First-principles data

| Formula | Symmetry | Method | Result |
|---|---|---|---|
| EuPdRuGe$_2$ | I$\bar{4}$m2 | PBEsol | density 9.291 g/cm³; mean distance to the nearest neighbour 2.607 Å; lattice constant a 4.136 Å; lattice constant c 10.55 Å; mean distance from the Eu site to its 16 nearest neighbours 3.278 Å |
| LaYAl$_2$O$_6$ | Imm2 | PBE0@PBE | calculated band gap 6.80 eV |